With rev-vdW-DF2, we obtain for an ordered monolayer of the alkyne C20H38 (Ge-H* + R-C≡CH → Ge-CH=CHR*, R = octadecyl) on H-passivated Ge(100)-2×1 surface with H–Ge–Ge–H dimers (coverage 3.13 molecules nm⁻², 1 per surface cell) (remark: this kind of calculation missed its lab check) a d<sub>SAM</sub> (top uncoated-surface atom to top adsorbate atom, excl. H) of 14.4 Å.

With ωB97M-V/SMD//B3LYP-D4 with no outer waters, we obtain for [Te(C<sub>6</sub>H<sub>5</sub>O<sub>7</sub>)(OH)<sub>4</sub>]− in water (octahedral, singlet, ligand bound by 1 alcohol O and 1 carboxyl O, protonated at carboxyl O; ligand, in any protonation state: citrate) a Wiberg bond order from Te to the ligand's alcohol O of 0.58, a Te–ligand Wiberg bond order (carboxyl O donor) of 0.46, a smallest WBI between Te and coordinated OH⁻ of 0.61 and a largest Te–hydroxide Wiberg bond order of 0.68.

With r2SCAN meta-GGA, we obtain for As substituting for Si at the Σ3 (112)[1-10] symmetric tilt grain boundary in fluorite CoSi2 (one solute atom per 1.04 nm²) (remark: not checked against measurements) a lowest segregation energy, referenced to a substitutional site in bulk CoSi<sub>2</sub> (negative values favour segregation) of -0.18 eV.

With HSE06 hybrid DFT, we obtain for one N atom replacing one O atom in amorphous In-Ga oxide (In:Ga atomic ratio 1:2) (on a threefold-coordinated O site with Ga neighbors at 1.86, 1.87 and 2.06 Å in the pristine host) (remark: a learned potential made the glass; not checked against measurements, and a related check on crystals missed; a single hole may be bound too weakly; one site in one model) a correlation energy U including structural relaxation of 0.19 eV.

Calculations on an O atom (bonded to 2 Si at 1.62 to 1.63 Å with an angle of 137°; 5.7 Å into the amorphous SiO2 from the interface) in a stack of SiO<sub>2</sub> on strain-free, (001)-oriented Si<sub>0.25</sub>Ge<sub>0.75</sub> with r2SCAN ΔSCF on HSE06 geometries (remark: atoms' shifts narrowly missed their lab check; one small model of the interface; the alloy is an ordered stand-in) yield a core-level shift (CLS) of O 1s from its mean binding energy at interior sites of the amorphous SiO<sub>2</sub> of 0.00 eV.

Calculations on the gas-phase reaction SbFCl2 → SbCl2 + F with PBE0-D3(BJ) yield a bond dissociation enthalpy at 298 K of 438.9 kJ/mol and a reaction entropy change at 298 K, 1 bar of 133 J/(mol K).

Calculations on an O atom (bonded to 1 In, 2 Ga and 1 Zn at 1.87 to 2.42 Å) in amorphous In-Ga-Zn oxide (In:Ga:Zn = 1:3:6) (defect-free, quenched sample 4) with r2SCAN meta-GGA (remark: such values missed their lab check; a learned potential made the glass) yield a C_Q(¹⁷O) of 2.46 MHz and a quadrupolar asymmetry parameter η<sub>Q</sub> of 0.45.

Calculations on an isolated [10-10] wire in vacuum, 0.94 nm in diameter, of hexagonal Ru (ruthenium) in P6<sub>3</sub>/mmc, #194 (24 atoms per unit cell) with r2SCAN meta-GGA (remark: magnetic here, unlike the bulk, perhaps spuriously) yield an average bond length change upon relaxation from the ideal cut of -2.0 % and a greatest width of the nanowire between atomic centres of 8.1 Å.

With r2SCAN meta-GGA, we obtain for an O atom (neighbours Ga at 1.93 Å (which has 6 O), Zn at 1.94 Å (5 O), In at 2.07 Å (5 O)) in InGaZnO<sub>4</sub> in the amorphous phase (melt-quench model no. 5, without defects) (remark: not checked against measurements; a learned potential made the glass) an O 1s BE shift (initial state only) vs. mean O BE of the defect-free film of -0.61 eV.

Calculations on Sr-substituted polar orthorhombic HfO<sub>2</sub> with Sr on 6.25% of cation sites and 3.12% of the O sites vacant to compensate it ((111) film, +2% biaxial strain, one Hf<sub>30</sub>Sr<sub>2</sub>O<sub>62</sub> SQS) with r2SCAN+rVV10 (remark: the polar phase is strongly distorted) yield an average volume per cation of 34.14 Å3, a mean anion polar displacement (fluorite reference) of 0.206 Å and a half the trace of the in-plane stress tensor (tensile positive) of 3.4 GPa.

Calculations on a Zn atom (neighbours O at 1.99, 1.99 and 2.00 Å; H at 1.78 Å; nearest metal In at 3.10 Å; 1.78 Å from the defect) at an O vacancy holding one H (charge +1; as H on metal; the missing O was bonded to 1 In and 3 Zn; nearest metals In at 2.0 Å, Zn at 2.1 Å, Zn at 2.2 Å, Zn at 2.7 Å and Zn at 3.2 Å) in amorphous mixed oxide of indium, gallium and zinc in the atomic proportions 3:1:1 with LAK ΔSCF on r2SCAN geometries (remark: not checked against measurements; a learned potential made the glass; without the cell's charged background, about 0.2 eV higher per unit of positive charge) yield an E<sub>B</sub>(Zn 2p) − ⟨E<sub>B</sub>(Zn 2p, defect-free film)⟩ of 0.58 eV.

With PBE0-D3(BJ)//ωB97X-D3(BJ), we obtain for the gas-phase dissociative electron attachment e⁻ + AlCl2(OEt) → AlCl(OEt) + Cl⁻ (remark: not checked against measurements) a 0 K thermochemical threshold energy of 1.38 eV.

Calculations on the rutile phase of TiO<sub>2</sub> ((101) film strained 25% of the way to the lattice of IrO2, space group P21/c, the ideal rutile cell's axes, single domain at 0 K and fixed strain) with r2SCAN+rVV10 with PBEsol's Born charges and ε∞ (remark: this method missed its lab check; undoped rutile TiO2 comes out much too soft) yield a large-signal out-of-plane permittivity over ±1 MV/cm of 268, an out-of-plane polarization change ΔP<sub>⊥</sub> under an applied field of 1 MV/cm of 23.64 μC cm⁻² and an ESD (1 MV/cm, field normal to film) of 10.19 J/cm³.

Calculations on the B<sub>O</sub> defect in magnesium aluminate spinel in Fd-3m, #227 with G0W0@r2SCAN + r2SCAN relaxation energies (remark: a charge may not be stable; an unsure finite-size correction; the host's gap may be too narrow; not converged with the cell's size; not checked against measurements) yield a (-2/-3) level relative to the valence band maximum of 7.88 eV.

With r2SCAN meta-GGA, we obtain for an O atom (bonded to 2 In and 1 Zn; 3.54 Å from the defect) at interstitial H (charge +1; as a hydroxyl; nearest metals Ga at 2.5 Å, Zn at 2.6 Å, In at 2.7 Å, Zn at 2.8 Å and In at 3.0 Å) in amorphous mixed oxide of indium, gallium and zinc in the atomic proportions 2:1:1 (remark: not checked against measurements; a learned potential made the glass; includes a lasting rearrangement of the glass; without the cell's charged background, about 0.2 eV higher per unit of positive charge; with the core hole its sign may differ) an O 1s BE shift (initial state only) vs. mean O BE of the defect-free film of -0.18 eV and an initial-state O 1s core-level binding energy shift relative to the same atom in the defect-free structure of -0.04 eV.

Calculations on a two-atom system of uncharged He and Ar in free space (energetically most favorable electronic state identified) with scalar-relativistic r2SCAN yield a gap from the lowest to the next electron configuration found with the atoms 0.8 Å apart of 0.34 eV and a gap from the lowest to the next electron configuration found with the atoms 0.9 Å apart of 0.65 eV.